When a (11$\bar{2}$0)-oriented surface of trigonal CoAl [P3m1, no. 156] (4.0 Å film) is calculated with r²SCAN, the WF is 4.27 eV.
When the (110) surface of La2AsSe [P4/mmm] (9.1 Å film) is calculated with r²SCAN (remark: doubtful), the WF is 2.71 eV.
When a (1 1 0)-oriented surface of cubic YScAgCu [F$\bar{4}$3m, no. 216] (4.8 Å film) is calculated with LDA, the WF is 2.79 eV.
We ran PBEsol on a (10$\bar{1}$0)-oriented surface of hexagonal La$_{2}$Rh$_{3}$Ge [P6$_{3}$/mmc, no. 194] (14.6 Å film) and found that its WF is 3.02 eV.
We ran PBEsol on a (010)-oriented film of Sr$_{4}$RhAg (about 14 Å thick (on the ordered crystal's own axes), with Ba for the outermost Sr) and found that its WF is 2.45 eV.
We ran r²SCAN+rVV10 on a (10$\bar{1}$0)-oriented surface of hexagonal WCoGe [P$\bar{6}$2m, no. 189] (20.7 Å film) and found that its WF is 4.49 eV.
We ran LDA on a (10$\bar{1}$0)-oriented surface of rhombohedral LaY$_{2}$ScIn$_{4}$ [R$\bar{3}$m, no. 166] (7.6 Å film) and found that its WF is 3.51 eV.
We ran r²SCAN+rVV10 on an atomically thin sheet of monoclinic MnPSe$_{4}$ [C2/m, no. 12] (1 layer) and found that its WF is 5.38 eV.
When a (1 1 0)-oriented surface of cubic MgScRhZn [F$\bar{4}$3m, no. 216] (11.3 Å film) is calculated with BLYP, the WF is 3.45 eV.
We ran HSE06 on the (100) surface of Nb2Ti3C5 [C2/m] (13.3 Å film) and found that its WF is 3.87 eV.
We ran HSE12s on the (110) surface of Zr5Ru4Ni [P4/mmm] (6.8 Å film) and found that its WF is 4.17 eV.
We ran PBEsol on the (100) surface of Sc2Ru3Al [Cmmm] (8.7 Å film) and found that its WF is 4.32 eV.
We ran r²SCAN on a (1 0 1)-oriented surface of tetragonal BaAlGeF [P4/nmm, no. 129] (15.5 Å film) and found that its WF is 2.13 eV.
When a (1 1 0)-oriented surface of orthorhombic V$_{2}$RhPt$_{3}$ [Pmm2, no. 25] (8.7 Å film) is calculated with PBEsol, the WF is 5.12 eV.
We ran HSE06 on a (0 0 1)-oriented surface of orthorhombic ScZr$_{2}$Bi [Cmcm, no. 63] (8.5 Å film) and found that its WF is 3.66 eV.
We ran HSE06 on the (100) surface of Ru2NiCuAl4 [I4mm] (10.0 Å film) and found that its WF is 4.94 eV.
When a (1 0 0)-oriented surface of monoclinic Zr$_{5}$NbC$_{5}$ [C2/m, no. 12] (14.7 Å film) is calculated with HSE06, the WF is 3.30 eV.
We ran r²SCAN on the (11-20) surface of CoCu2Al [R3m] (5.2 Å film) and found that its WF is 4.30 eV.
We ran HISS on a (1 1 0)-oriented surface of tetragonal Co$_{5}$Si [P4/mmm, no. 123] (3.6 Å film) (remark: doubtful: the cells may be in different spin or electronic states, so their differences needn't come from the stated change) and found that its WF is 4.26 eV.
We ran r²SCAN on a (1 0 0)-oriented surface of tetragonal Au$_{3}$Ag$_{5}$ [I$\bar{4}$m2, no. 119] (4.1 Å film) and found that its WF is 4.66 eV.
We ran r²SCAN on a (1 1 0)-oriented surface of tetragonal MoIr$_{3}$Al$_{2}$ [P4/mmm, no. 123] (12.2 Å film) and found that its WF is 4.82 eV.
When a (11$\bar{2}$0)-oriented surface of hexagonal Ti$_{4}$SnPN$_{2}$ [P$\bar{6}$m2, no. 187] (6.2 Å film) is calculated with HSE06, the WF is 3.77 eV.
When a (1 0 0)-oriented surface of tetragonal TaB$_{2}$ [I4$_{1}$/amd, no. 141] (7.9 Å film) is calculated with BEEF-vdW, the WF is 5.26 eV. Measurements on TaB2 (P6/mmm) find a work function of 4.09 eV (298 K).
We ran HSE12s on a (1 1 0)-oriented surface of tetragonal Ti$_{3}$MoRh$_{2}$ [P4/mmm, no. 123] (6.6 Å film) and found that its WF is 4.37 eV.